trigonal Ta₃MgN₄ in P3̄m1, (011̄1)-oriented surface | DFT-r2SCAN | surface energy 1.84 J/m2
tetragonal Nb₄TiSc₄N₂ in I4/mmm | DFT-r2SCAN | magnetic moment 0.00 μB/atom
hexagonal BF₃ in P6₃/m | rev-vdW-DF2 | magnetic moment 0.00 μB/atom
orthorhombic Dy₃CsSe₅ in Pnma | r²SCAN+rVV10 | density 6.10 g/cm³ | energy above competing phases 34 meV/atom
Nb6C5H in C2/m | DFT-r2SCAN | logarithmic mean energy of the phonons that couple in r2SCAN 32.0 meV | London penetration depth without defects in r2SCAN 63 nm | coherence length without defects in r2SCAN 34 nm | spread of the superconducting gap over the Fermi surface in r2SCAN 38 % | product of λ and the phonons' mean square energy in r2SCAN 1496 meV² | thermodynamic critical field at 0 K 118 mT
1T-VLiS₂ | r²SCANh | formation energy -1.49 eV/atom
tetragonal ordered Sn₀.₅Ge₀.₅O₂ in I4₁md | DFT-r2SCAN | magnetic moment 0.00 μB/atom
tetragonal Be₂GeO₄ in I4̄2d | DFT-r2SCAN | density 4.21 g/cm³ | energy above competing phases 63 meV/atom | cohesive energy 5.66 eV/atom [measured: Be2GeO4 (R-3): density 3.868 g/cm³]
Ga4Ge3SiSe4 in P-3m1 | DFT-HSE06 | calculated band gap 1.33 eV
monoclinic NbSbO₅ in Cc, temperature: 300 | Boltzmann equation in PET-MAD, on a structure that the potential relaxed and DFT didn't | mean lattice thermal conductivity at 300 K by the Boltzmann equation in a learned potential 12.31 W/(m K) | lattice thermal conductivity in its best direction at 300 K by the Boltzmann equation in a learned potential 15.69 W/(m K) | lattice thermal conductivity in its worst direction at 300 K by the Boltzmann equation in a learned potential 8.50 W/(m K) | ratio of the best direction's lattice thermal conductivity to the worst's at 300 K by the Boltzmann equation in a learned potential 1.85 | mean lattice thermal conductivity with one isotope of each element at 300 K by the Boltzmann equation in a learned potential 12.33 W/(m K) | mean width of the phonons, as a share of their frequency, at 300 K by the Boltzmann equation in a learned potential 1.40 %
orthorhombic ScMgTe₂ in Pmma, start: r²SCAN | G0W0@r²SCAN | lifetime of electrons at 2 eV by G0W0 1.5 fs | inelastic mean free path of electrons at 2 eV by G0W0 0.5 nm | lifetime of holes at 2 eV by G0W0 11.7 fs | inelastic mean free path of holes at 2 eV by G0W0 4.3 nm | inelastic mean free path of electrons at 5 eV by G0W0 0.6 nm
LaBi3Ge3Se3S9 in Cc | DFT-r2SCAN | shear modulus 20 GPa | Young's modulus 48 GPa